Computed values

Formula; Symmetry; Functional; Frequency of the lowest Γ-point optical mode (negative values denote imaginary frequencies) [cm-1]
CaC2-type SrC2; -; PET-OMAD-S (machine-learned potential); 186.6
Sr2BN2Cl; #166; PET-OMAD-S (machine-learned potential); 49.73